Computed values

| Compound | Symmetry | Theory | Ni–Si nearest-neighbor distance [Å] | Ni–Ge nearest-neighbor distance [Å] |
|---|---|---|---|---|
| Ni4Ge3Si | Pm, monoclinic | r²SCAN | 2.26 | 2.32 |